Q: What does r2SCAN+rVV10 give for tetragonal Br5Cs3Hg (space group I4/mcm)?
A: The static k value is 7.

Q: What does HSE06 give for cubic Li2SbTl (space group Fm-3m)?
A: The static k value is 131.